1. Cu6 In1 O8 in Fm-3m, C_O defect, 12.5% C: DFT-LDA mean density of states in a window of roughly ±0.4 eV centred on EF 0.396 states/eV per atom
2. Ba2Ir3O9 in I23, Ru substituting for Ir, 1 in 6: r²SCAN+D3(BJ) mean density of states in a window of roughly ±0.4 eV centred on EF 0.521 states/eV per atom
3. Mo4Cr3 in P6/mmm, neutral Mo vacancy (14-fold site), 28-atom cell: HISS mean density of states in a window of roughly ±0.4 eV centred on EF 0.562 states/eV per atom
4. Au5 Ni3 Pt1 Sc9 in Cm, far pair: r²SCAN+rVV10 mean density of states in a window of roughly ±0.4 eV centred on EF 0.647 states/eV per atom, E_int of the pair (< 0 for attraction) -0.133 eV